First-principles data

At the r2SCAN level, defect chalcopyrite cadmium gallium selenide shows a ρ of 5.16 g/cm³, an E_compound − E_competing phases of -19 meV/atom and an E_coh of 3.16 eV per atom. Measurements on it find a density of 5.32 g/cm³ (defect chalcopyrite). At the r2SCAN level, NaBO₂ (sodium metaborate) (R-3c) shows a ρ of 2.54 g/cm³, an E_compound − E_competing phases of -27 meV/atom and an E_coh of 5.67 eV per atom. Experimentally, NaBO2 (R-3c) has a density of 2464 kg/m³ (298 K). At the r2SCAN+rVV10 level, tetragonal germanium disulfide (I-42d) shows a ρ of 3.25 g/cm³, an E_compound − E_competing phases of -118 meV/atom and an E_coh of 3.80 eV per atom. In experiments on GeS2 (orthorhombic, Fdd2), the density is 3.01 g/cm³ (298 K). In experiments on GeS2 (phase not stated), the cohesive energy is 3.63 eV per atom (heats of formation). At the r2SCAN level, AlFeTh (Imma) shows a ρ of 8.93 g/cm³, an E_compound − E_competing phases of 61 meV/atom, an E_coh of 4.93 eV per atom and an electronic density of states at the Fermi level N(E_F) of 0.64 per eV per atom. At the r2SCAN+rVV10 level, MgIn2S4 (Fd-3m) shows a ρ of 4.07 g/cm³, an E_compound − E_competing phases of -10 meV/atom and an E_coh of 3.83 eV per atom. In the lab, it shows a density of 4.132 g/cm³ (spinel, X-ray density). According to r2SCAN, HfCa₂O₄ (Pbam) has a ρ of 5.85 g/cm³, an E_compound − E_competing phases of 3 meV/atom and an E_coh of 6.67 eV per atom. At the r2SCAN+rVV10 level, scheelite-type BiLiF₄ shows a ρ of 6.31 g/cm³, an E_compound − E_competing phases of 11 meV/atom and an E_coh of 4.12 eV per atom. According to r2SCAN, Co₅Fe₁₁ (P4/mmm) has a ρ of 8.25 g/cm³, an E_compound − E_competing phases of 4 meV/atom, an E_coh of 4.84 eV per atom and an electronic density of states at the Fermi level N(E_F) of 0.39 per eV per atom. At the r2SCAN level, Ni₃MnGe₂ (P6₃/mmc) shows a ρ of 8.41 g/cm³, an E_compound − E_competing phases of 29 meV/atom, an E_coh of 4.43 eV per atom and an electronic density of states at the Fermi level N(E_F) of 0.56 per eV per atom. At the r2SCAN level, AlLaLiGe₂ (P3m1) shows a ρ of 4.64 g/cm³, an E_compound − E_competing phases of 133 meV/atom and an electronic density of states at the Fermi level N(E_F) of 0.50 per eV per atom. At the r2SCAN+U level, V₄O₇F₅ (P1) shows a ρ of 3.40 g/cm³ and an E_compound − E_competing phases of 7 meV/atom. According to r2SCAN, NbCrSi (P-62m) has a ρ of 6.52 g/cm³, an E_compound − E_competing phases of 29 meV/atom, an E_coh of 5.33 eV per atom and an electronic density of states at the Fermi level N(E_F) of 0.48 per eV per atom. Measurements on it find a density of 6.6 g/cm³ (Fe2P type, direct density measurement). According to r2SCAN, AlFeMn (P6₃/mmc) has a ρ of 5.71 g/cm³, an E_compound − E_competing phases of 68 meV/atom, an E_coh of 3.99 eV per atom and an electronic density of states at the Fermi level N(E_F) of 0.28 per eV per atom. At the LDA level, BaPd2In (Pnma) shows a ρ of 8.49 g/cm³, an E_compound − E_competing phases of 59 meV/atom and an electronic density of states at the Fermi level N(E_F) of 0.47 per eV per atom. According to r2SCAN, Al₄BaSe₇ (Pc) has a ρ of 4.12 g/cm³, an E_compound − E_competing phases of 16 meV/atom and an E_coh of 4.14 eV per atom. According to r2SCAN, Th₂SiN₂ (I4/mmm) has a ρ of 8.20 g/cm³, an E_compound − E_competing phases of 181 meV/atom, an E_coh of 6.53 eV per atom and an electronic density of states at the Fermi level N(E_F) of 0.31 per eV per atom. According to r2SCAN, La3AlS6 (Cmc21) has a ρ of 4.03 g/cm³, an E_compound − E_competing phases of 2 meV/atom and an E_coh of 5.54 eV per atom. At the r2SCAN level, Mg3HgTe4 (P-43m) shows a ρ of 4.76 g/cm³, an E_compound − E_competing phases of 9 meV/atom and an E_coh of 2.67 eV per atom. According to r2SCAN, CuNi₄Sc (F-43m) has a ρ of 7.75 g/cm³, an E_compound − E_competing phases of 0 meV/atom, an E_coh of 4.70 eV per atom and an electronic density of states at the Fermi level N(E_F) of 0.96 per eV per atom. At the r2SCAN level, CoMnAs (Pnma) shows a ρ of 7.87 g/cm³, an E_compound − E_competing phases of 37 meV/atom, an E_coh of 3.90 eV per atom and an electronic density of states at the Fermi level N(E_F) of 0.26 per eV per atom. At the r2SCAN+U level, FeCsF₃ (C2/c) shows a ρ of 5.00 g/cm³ and an E_compound − E_competing phases of -18 meV/atom. According to r2SCAN, Rh₁₉Ca₅P₁₂ (P-62m) has a ρ of 7.83 g/cm³, an E_compound − E_competing phases of -48 meV/atom, an E_coh of 5.32 eV per atom and an electronic density of states at the Fermi level N(E_F) of 0.59 per eV per atom. According to r2SCAN, rock-salt ThC (Fm-3m) has a ρ of 10.51 g/cm³, an E_compound − E_competing phases of -2 meV/atom, an E_coh of 7.19 eV per atom and an electronic density of states at the Fermi level N(E_F) of 0.40 per eV per atom. In the lab, ThC (Fm-3m) shows a density of 10.6 g/cm³ (cubic, 298 K) and a cohesive energy of 1435 kJ/mol (heats of formation). According to r2SCAN, half-Heusler yttrium palladium bismuthide (F-43m) (spin-unpolarized) has a ρ of 8.98 g/cm³ and an E_coh of 4.55 eV per atom.